## D022 TaPd3
MS2 results
magnetic moment: 0.00 μB per atom

## CeAl2 in Fd-3m
revPBE results
magnetic moment: 0.32 μB per atom

## tetragonal CeC2
HSEsol results
remark: in its own antiferromagnetic order
magnetic moment: 0.00 μB per atom

## Ba2Cu3O4Cl2 in I4/mmm, No. 139
PBE results
magnetic moment: 0.07 μB per atom

## CdI2-type CoI2
r2SCAN+D4 results
remark: in its own antiferromagnetic order
magnetic moment: 0.00 μB per atom

## hexagonal Sc3In in P63/mmc
optB86b-vdW results
magnetic moment: 0.35 μB per atom
experiment: saturation moment per atom = 0.05 μB

## FeB-type MnB in Pnma
B3LYP results
magnetic moment: 1.18 μB per atom
experiment: saturation moment per atom = 0.96 μB

## Ni2P in P-62m, No. 189
revPBE results
magnetic moment: 0.00 μB per atom

## CuSO4·5H2O in P-1, No. 2
vdW-DF2 results
magnetic moment: 0.05 μB per atom

## filled skutterudite CeRu4P12
PBEsol results
magnetic moment: 0.00 μB per atom

## magnesiochromite (MgCr2O4)
revPBE results
remark: in its own antiferromagnetic order
magnetic moment: 0.00 μB per atom

## Ti2AlC MAX phase
r2SCAN0 results
magnetic moment: 0.06 μB per atom